Calculated properties

At the HSE level, Mg on Si's site next to vanadium (V, which isn't a vacancy) on Si's site in 4H-SiC in P63mc (4H polytype, charge +1, spin 1, on the hexagonal site of Si and the quasi-cubic site of Si, about Cs symmetry, nucleus: Si with 4 C at 1.85 to 1.88 Å, 1.85 Å from the atom with the most spin, mean of 2 alike) shows an integrated spin magnetization in the atom's Voronoi volume of 0.003 electrons, a net s-electron spin within the atom's projector augmented-wave sphere of -0.003 electrons, a PAW-sphere p spin population of the atom of -0.004 electrons and a d contribution to the site's PAW-sphere spin magnetisation of 0.009 electrons. At the PBEsol on HSE06 geometries level, Si on Zr's site next to a vacancy of O in monoclinic ZrO2 in P21/c (charge -1, spin 1/2, on the O site with 3 Zr at a mean 2.09 Å, about C1 symmetry, nucleus: Si with 2 O at 1.69 to 1.72 Å and 1 Zr at 2.77 Å, part of the defect and with the most spin) shows an integrated spin magnetization in the atom's Voronoi volume of 0.445 electrons. At the DD-PBE0 on HSE06 geometries level, a substitutional S dopant (S_Si) in silicon-I (charge +1, spin 1/2, about Td symmetry, nucleus: Si with 4 Si at 2.34 to 2.37 Å, 2.34 Å from the atom with the most spin, mean of 12 alike) shows an integrated spin magnetization in the atom's Voronoi volume of 0.009 electrons. According to PBEsol on HSE06 geometries, a complex of Zr replacing Hf and Si replacing Hf (Zr_Hf–Si_Hf) in m-hafnium oxide (charge +1, spin 1/2, about C1 symmetry, nucleus: Hf with 7 O at 2.02 to 2.27 Å, 2.15 Å from the atom with the most spin) has an integrated spin magnetization in the atom's Voronoi volume of -0.001 electrons. At the r²SCAN on HSE06 geometries level, Ga on Al's site next to interstitial Cu in alpha-Al2O3 in R-3c (charge 0, spin 1/2, about C3 symmetry, nucleus: Al with 6 O at 1.84 to 1.99 Å, 3.35 Å from the atom with the most spin, mean of 3 alike) (remark: this charge is never the stable one) shows an integrated spin magnetization in the atom's Voronoi volume of 0.001 electrons. At the PBEsol on HSE06 geometries level, Ga on Sn's site next to In on Sn's site in rutile SnO2 in P42/mnm (charge -1, spin 1/2, about Cs symmetry, nucleus: Sn with 6 O at 2.02 to 2.10 Å, 3.77 Å from the atom with the most spin) shows an integrated spin magnetization in the atom's Voronoi volume of -0.001 electrons. At the r²SCAN on HSE06 geometries level, P on Si's site next to Y on Zr's site in ZrSiO4 in I41/amd (charge +1, spin 1/2, about Cs symmetry, nucleus: Y with 8 O at 2.20 to 2.50 Å, part of the defect, 2.5 Å from the atom with the most spin) shows an integrated spin magnetization in the atom's Voronoi volume of -0.004 electrons. At the r²SCAN on HSE06 geometries level, a complex of a substitutional S dopant and a substitutional Bi dopant (S_Ge–Bi_Ge) in germanium-I (at the measured lattice, charge 0, spin 1/2, about Cs symmetry, nucleus: Ge with 4 Ge at 2.45 Å, 6.15 Å from the atom with the most spin, mean of 2 alike) (remark: this charge is never the stable one; sensitive to the k-mesh) shows an integrated spin magnetization in the atom's Voronoi volume of 0.027 electrons. According to DD-PBE0 on HSE06 geometries, Sc on Al's site next to Si on Al's site in wurtzite AlN in P63mc (charge 0, spin 1/2, about C1 symmetry, nucleus: Al with 4 N at 1.87 to 1.90 Å, 5.32 Å from the atom with the most spin) has an integrated spin magnetization in the atom's Voronoi volume of 0.009 electrons. According to DD-PBE0 on HSE06 geometries, a complex of P replacing Si and F replacing O (P_Si–F_O) in hafnon (hafnium silicate) (charge -1, spin 1/2, about C1 symmetry, nucleus: Si with 4 O at 1.66 to 1.74 Å and 1 P at 2.45 Å, 2.45 Å from the atom with the most spin) (remark: this charge is never the stable one) has an integrated spin magnetization in the atom's Voronoi volume of 0.034 electrons. At the HSE level, a complex of Zn replacing Ga and Ga on the As site (Zn_Ga–Ga_As) in zinc-blende gallium arsenide (charge 0, spin 1/2, about Cs symmetry, nucleus: As with 4 Ga at 2.45 to 2.46 Å, 8.03 Å from the atom with the most spin, mean of 2 alike) (remark: probably depends on the cell's size) shows an integrated spin magnetization in the atom's Voronoi volume of 0.020 electrons, a net s-electron spin within the atom's projector augmented-wave sphere of 0.001 electrons and a PAW-sphere p spin population of the atom of 0.012 electrons. At the DD-PBE0 on HSE06 geometries level, a complex of W replacing Hf and La replacing Zr (W_Hf–La_Zr) in HZO (HfZrO₄) in Pc, #7 (polar orthorhombic phase, Hf and Zr in alternate (001) planes, charge -1, spin 1, about C1 symmetry, nucleus: Zr with 7 O at 2.04 to 2.25 Å, 3.43 Å from the atom with the most spin) shows an integrated spin magnetization in the atom's Voronoi volume of 0.005 electrons. According to PBEsol on HSE06 geometries, a complex of Zr replacing La and Si replacing La (Zr_La–Si_La) in hexagonal lanthanum oxide (charge +1, spin 1/2, about Cs symmetry, nucleus: Zr with 5 O at 2.04 to 2.45 Å and 1 Si at 3.09 Å, part of the defect and with the most spin) (remark: this charge is never the stable one) has an integrated spin magnetization in the atom's Voronoi volume of 0.444 electrons. At the HSE level, Al on Si's site next to Ga on Si's site in alpha-quartz SiO2 in P3221 (charge -1, spin 1/2, about C1 symmetry, nucleus: Si with 4 O at 1.58 to 1.62 Å, 3.91 Å from the atom with the most spin) shows an integrated spin magnetization in the atom's Voronoi volume of 0.001 electrons and a d contribution to the site's PAW-sphere spin magnetisation of 0.001 electrons. According to r²SCAN on HSE06 geometries, a complex of a P-site vacancy and N replacing P (V_P–N_P) in zinc-blende gallium phosphide (charge 0, spin 1/2, about C1 symmetry, nucleus: Ga with 3 P at 2.38 to 2.48 Å, 3.94 Å from the atom with the most spin) (remark: this charge is never the stable one) has an integrated spin magnetization in the atom's Voronoi volume of 0.079 electrons.